Simulation summary

amorphous In-Ga-Zn oxide (In:Ga:Zn = 1:3:6), Zn atom (bonded to 4 O at 1.91 to 2.12 Å), defect-free, quenched sample 3 / r2SCAN with semicore states (remark: such values missed their lab check; a learned potential made the glass) / ⁶⁷Zn quadrupole coupling constant (C_Q) 34.9 MHz
the reaction Rh(CH2CHCH2)2* → Rh(CH2CHCH2)(CH2CCH2)* + H* on Si-terminated MnP-type RhSi(011) (axes b < a < c) / optB88-vdW//rev-vdW-DF2 (remark: the same calculation in rev-vdW-DF2 missed its lab check; the barrier may be too low, as DFT didn't follow the whole path) / barrier height from the adsorbed reactant to the transition state 1.07 eV
thermal atomic layer deposition of TaSi2 from TaBr5 followed by Si3H8 on the Si-terminated TaSi2(10-12) surface, doses: 10 Pa for 2 s then 100 Pa for 10 s, with 5 s purges / a mean-field microkinetic model on r2SCAN+rVV10//rev-vdW-DF2 (worse than guessing on published processes) (remark: this model missed its lab check; some by-products' volatility is assumed; saturation is unsure, as dense layers rebuild the surface; self-limited growth; the amount may depend on the film's assumed reach) / net per-cycle Si growth at 400 °C 1.3 atoms/nm² / net per-cycle Ta growth at 400 °C 0.66 atoms/nm²
amorphous InGaZnO4 (cooled at 270 K/ps), In atom (neighbours O at 2.04, 2.05, 2.06 and 2.11 Å; nearest metal Zn at 3.11 Å; 4.25 Å from the defect) at an O vacancy (charge +1; the missing O was bonded to 2 In and 1 Ga; nearest metals Ga at 1.3 Å, In at 2.3 Å, In at 3.0 Å, Zn at 3.1 Å and Zn at 3.6 Å) / r²SCAN (remark: not checked against measurements; a learned potential made the glass; it may ionize in a larger cell; this method's Ga and In couplings were 30 to 70% too small in two measured radicals; the isotropic part lacks core polarization; this form is never the stable one in HSE06) / ¹¹⁵In hyperfine tensor average (A_xx + A_yy + A_zz)/3 168 MHz / principal ¹¹⁵In hyperfine coupling constant of least magnitude 165 MHz / principal ¹¹⁵In hyperfine coupling constant of intermediate magnitude 166 MHz / ¹¹⁵In A-tensor principal value (largest by absolute value) 172 MHz
adsorbate-free α-Al2O3(0001), ordered monolayer of the carboxylic acid C11H5F17O2 (R-COOH → RCOO* + H*, R = 1H,1H,2H,2H-perfluorodecyl, H* on a surface anion), surface density 3.41 molecules per nm², 2 in each cell / BEEF-vdW on rev-vdW-DF2 geometries (remark: not checked against measurements; includes a rearrangement of the surface) / ΔE_rxn per molecule (vs uncoated surface + gas, negative if favourable) -2.99 eV
W2C (P-31m), Al migration by the vacancy mechanism, on W's site, paired with a vacancy of W / HSE06 on r2SCAN geometries (remark: not checked against measurements; a hybrid on so coarse a k-mesh is unreliable in a metal; activation energies built on it missed their lab check) / E_m along [001] 2.93 eV
NH4⁺-assisted Si–O cleavage by aqueous HF2⁻ in the Si(OSiH3)(OH)2-OSiH3 model of SiO2, associative mechanism, 3 additional explicit waters, preformed etchant complex at 1 mol/L / ωB97M-V/SMD//B3LYP-D4 (remark: this method missed its lab check) / Gibbs free energy of association of the separated reactants into the reactant complex at 25 °C 16.4 kJ mol⁻¹ / G_rel of the 1st TS (forming Si–F bond, 25 °C, zero at separated reactants) 54.7 kJ mol⁻¹ / free-energy difference at 25 °C (first intermediate, an adduct, minus separated reactants) 32.2 kJ mol⁻¹ / G(INT2, adduct) − G(separated reactants) at 25 °C 37.0 kJ mol⁻¹ / free energy of the product complex with respect to the isolated reactants at 25 °C 20.3 kJ mol⁻¹
NH2 adsorbed on θ-TaN(0001), with a full layer of NH in the places of the next N, coverage 1.12 per nm², reacted: NH3 (with H from the surface, unbound) / RPBE (remark: not checked against measurements; an idealized termination; other products may be lower) / energy change on reactive adsorption of the gas-phase molecule (negative if exothermic) -1.72 eV
reaction Ir(acac)3(g) + 9/2 Zn(C2H5)2(g) → Ir(s) + 9/2 Zn(g) + 27/2 C2H4(g) + 6 CO(g) + 6 H2(g), acac: acetylacetonate / RPBE//rev-vdW-DF2 (remark: this method missed its lab check, putting depositions too far uphill) / ΔE_el for the reaction 15.15 eV / thermodynamic driving force as ΔG of reaction at 200 °C, each gas at 1 bar -3.54 eV / thermodynamic driving force as ΔG of reaction at 300 °C, each gas at 1 bar -6.94 eV / thermodynamic driving force as ΔG of reaction at 400 °C, each gas at 1 bar -10.31 eV
La2O3 (0001) (hexagonal, hydroxylated, 10.0 OH/nm²), reaction O-H* + O-Hf(C5H5)(NMe2)2* → (O)2Hf(C5H5)(NMe2)* + HNMe2 (later ligand exchange; following O-H* + HfCp(NMe2)3 → O-Hf(C5H5)(NMe2)2* + HNMe2; the grafted Hf is bonded to one O and one OH of the surface), 1.20 nm² simulation cell / rev-vdW-DF2//r2SCAN+rVV10 (remark: not checked against measurements) / overall reaction energy, products separated 0.33 eV / reaction energy including product desorption, at the best site found 0.25 eV / ΔE_rxn (adsorbed products, before desorption) -0.19 eV / energy needed to release the adsorbed product into the gas phase 0.52 eV
pair of neutral Se and Mo atoms in vacuum, energies in the center-of-mass system, classical scattering by the repulsive branch of the lowest state identified / scalar-relativistic PBE0 (remark: not checked against measurements) / σ_MT(E = 100 eV) 4.59 Å² / σ_MT(E = 300 eV) 2.88 Å² / σ_MT(E = 1000 eV) 1.53 Å² / σ_MT(E = 3000 eV) 0.815 Å²
an isolated pair of neutral Ir and Tl atoms, lowest electronic state found, spin-unrestricted / scalar-relativistic MP2 (remark: unlike r2SCAN's) / net number of unpaired electrons at 0.45 Å 2